First-principles data

Compound & System & Method & Remark & PL FWHM (0 K, hole capture, initial charge -1) [eV] \\
\hline
4H-SiC & osmium dopant on a silicon site (Os_Si), on the hexagonal site of Si, net spin 0 μB at charge 0 and 1 μB at charge -1 & r2SCAN & such values missed their lab check & 0.36 \\